First-principles data

Rn (Im-3m) (at 3 GPa) was studied in r2SCAN+D3(BJ), where its calculated band gap equals 5.42 eV.
Au2InBi2 (P63/mmc) was studied in MS-B86bl, where its density of states within about 0.2 eV of the Fermi level equals 0.338 states/eV per atom.
C5H8N4O4 (Cc) was studied in optB88-vdW, where its hole mass (harmonic mean over directions) equals 3.537 m_e.
Within vdW-DF-C09, Cd4 Mg3 S2 Te6 Zn1 (Cm) (shear strain of +4.5% between the [010] and [100] directions) is found to have a mean electron mass of 0.12 electron masses.
Within DFT-PBEsol, Bi1 Cl6 In1 Na2 (R3) (using the Na2InBiBr6 cell parameters) (remark: doubtful) is found to have a mean electron mass of 0.94 electron masses.
Within SevenNet-0+D3(BJ) (machine-learned potential), C6H8N2 (P21/c) is found to have an energy of formation of -0.16 eV per atom.
Within DFT-r2SCAN, As1 Cd4 In2 N8 P1 (Pm) (using the Zn4In2AsPN8 cell parameters) is found to have a mean electron mass of 0.22 electron masses.
Cd1 Pb2 S4 Sn1 (P4/mmm) was studied in DFT-r2SCAN, where its volume equals 24.8 Å³ per atom.
Within HSE06+D3(BJ), Li2SnBr6 (P-31m) is found to have a calculated smallest direct gap of 2.721 eV and a hole mass (harmonic mean over directions) of 0.963 m_e.
When Ag0.5Au0.5 (alloy, Fm-3m) is measured, the formation enthalpy is -0.95 kcal/mol (solid solution). Ag1 Au1 (P21/m) was studied in DFT-HSE06 (remark: doubtful: it includes the strain energy of another functional's geometry), where its energy of formation equals -0.04 eV per atom.
RbSbV2O6 (I-42m) (at 3 GPa) was studied in WC, where its net moment equals 0.20 μB per atom.
Sn4 V1 (I-42m) was studied in DFT (LDA) (remark: doubtful: it includes the strain energy of another functional's geometry), where its energy of formation equals 0.01 eV per atom.
Within DFT-PBEsol, Ag1 Bi2 Cl1 S3 (P21/m) (+2% biaxial (001) strain at constant perpendicular cell length) is found to have an energy relative to the unstrained cell of 5.570 meV/atom and a mean in-plane stress, positive in tension of 2.145 GPa.
Au2 Ba4 Bi1 P1 (Pmmm) was studied in DFT-HSE06, where its lattice constant a equals 5.729 Å, its lattice constant b equals 5.728 Å, its lattice constant c equals 8.150 Å, its density equals 7.345 g/cm³, its mean distance to the nearest neighbour equals 3.485 Å and its shortest distance from Au to its first shell of neighbours equals 3.454 Å.
Al1 Mo1 (C2/m) was studied in DFT (LDA), where its density of states within about 0.2 eV of the Fermi level equals 0.630 states/eV per atom.
Within optPBE-vdW, As1 In4 N1 P2 (I-42m) (remark: doubtful: it includes the strain energy of another functional's geometry) is found to have an energy relative to the Pmm2 order with 29% unlike pairs of -22.81 meV/atom.